- ordered Ga0.5Al1.5O3 (R3), Sn replacing Al (Sn_{Al}) (site 2 of 3), dopant: Sn, 16.7%: DFT-LDA (remark: doubtful) net spin moment of the cell 0.417 μB, largest spin moment on one atom 0.117 μB
- BiNbLi2O6 (11-20) (R-3), 5.2 Å thick: r²SCAN ionization potential 7.1 eV
- VRbCl3 (P6_3/mmc), S replacing Cl (S_{Cl}), dopant: S, 8.33%: GGA-PBE lattice constant a 7.174 Å, lattice constant c 6.069 Å, mean distance from the doped site to its 2 nearest neighbours 2.356 Å, change in volume per atom -1.402 %
- Pb2CGe (11-20) (R3m), 9.9 Å thick: GGA-PBEsol surface energy 0.9 J/m²
- SnSSe (P3m1), two-dimensional crystal, N = 5 layers: DFT-LDA cleavage energy 0.2 J/m²
- HfZr5N6 (C2/m), (010) surface, 4.8 Å film: GGA-PBEsol density of states within about 0.2 eV of the Fermi level 0.655 states/eV per atom
- AlIn2P2As (11-20) (P3m1), 8.2 Å thick: GGA-PBEsol ionization potential 5.3 eV
- ordered Ge0.5Si2.5N4 (I-4), O replacing N (O_{N}) (next to 1 Ge and 2 Si), 1-in-16 replacement: DFT-LDA (remark: doubtful: it includes the strain energy of another functional's geometry) substitution energy 0.0 eV
- PtSeTe (Cm), (010) surface, 3.9 Å film: rev-vdW-DF2 density of states within about 0.2 eV of the Fermi level 0.358 states/eV per atom
- AuNa2 (1 0 1) (I4/mcm), 8.8 Å thick: PBE+D4 work function 2.8 eV
- γ-AlH3 (0 1 0), 3.7 Å thick: GGA-PBE electron affinity 2.9 eV
- Ni2FeC (Cc): GGA-PBEsol density of states within about 0.4 eV of the Fermi level 0.766 states/eV per atom, spin polarisation near the Fermi level -36.24 %, largest spin moment on one atom 1.760 μB, energy of mixing from Ni3C and Fe3C in the R-3c structure 35.78 meV/atom
- NbSiAs (P4/nmm), (100) surface, 5.2 Å film: MACE-MPA-0 (machine-learned potential) surface energy 1.9 J/m²
- zinc-blende Si0.5Ge0.5 (F-43m): vdW-DF-cx energy of formation 0.0 eV per atom
- SiC (P63mc), neutral Cu interstitial, under +3.6% of biaxial strain in the (0001) plane, 32-atom cell: GGA-PBE largest shift of a host atom 0.115 Å
- Nb2TiC3 (Immm): GGA-PBEsol volume 11 Å³ per atom
- ZnMgSr4B4O12 (C2/m): MACE-MPA-0+D3(BJ) (machine-learned potential) transverse speed of sound in a polycrystal 3.434 km/s, elastic Debye temperature 504.5 K
- 4H hexagonal Ag (0001), 7.3 Å thick: SCC-DFTB (tight binding) surface energy 1.1 J/m² [measured: Ag (Fm-3m): mean surface energy = 1.1 J/m²]
- GaInAg2O4 (P2/m), neutral In-on-Ga antisite (In_{Ga}), 32-atom host supercell: MS2 (remark: doubtful) calculated widest gap near the Fermi level 0.375 eV, calculated gap between filled and empty levels 0.375 eV
- B2 CoAl (Pm-3m): RPBE density of states within about 0.2 eV of the Fermi level 0.436 states/eV per atom, mean Fermi velocity 3.063 10⁵ m/s
- CoNiGeSi (P21), (100) surface, 9.0 Å film: DFT-LDA (remark: doubtful: it includes the strain energy of another functional's geometry) surface energy 1.6 J/m²
- HfSiTe (P4/nmm), Br substituting for Te, 1 in 8: rev-vdW-DF2 (remark: doubtful: it includes the strain energy of another functional's geometry) substitution energy -0.6 eV
- Sr2AgO4 (I4/mmm): SevenNet-l3i5 (machine-learned potential) elastic constant C44 36.72 GPa
- NbNa2SbO6 (R3): WC calculated widest gap near the Fermi level 2.691 eV, calculated gap between filled and empty levels 2.691 eV
- ordered Ge0.9Si0.1 (Cm): HSE03 calculated band gap 0.8 eV
- ordered Ge1.5Si1.5C (P3m1), Ga replacing Si (Ga_{Si}) (site 2 of 3), 1-in-12 replacement: GGA-PBE (remark: doubtful: it includes the strain energy of another functional's geometry) substitution energy -1.1 eV
- bcc Ta (1 1 1), 7.6 Å thick: GGA-PBE (remark: doubtful: it includes the strain energy of another functional's geometry) surface energy 2.8 J/m² [measured: Ta (Im-3m): mean surface energy = 2.5 J/m² (solid at melting point)]
- hexagonal Laves phase Al2Hf (10-10), 4.5 Å thick: DFT-LDA density of states within about 0.2 eV of the Fermi level 0.813 states/eV per atom
- Ni2PdPt (1 1 0) (Pmmm), 8.7 Å thick: GGA-PBE surface energy 1.6 J/m²
- hexagonal La2O3: GGA-PBE (remark: doubtful: it includes the strain energy of another functional's geometry) energy of formation -3.4 eV per atom [measured: formation enthalpy = -430.5 kcal/mol (298 K)]
- GaS, Si substituting for Ga in a sheet, 1 in 18: HSE calculated widest gap near the Fermi level 2.730 eV, calculated gap between filled and empty levels 0.166 eV, largest spin moment on one atom 0.042 μB
- ThCr2Si2-type Ru2BaAs2 (1 0 1) (I4/mmm), 11.8 Å thick: r²SCAN density of states within about 0.2 eV of the Fermi level 0.580 states/eV per atom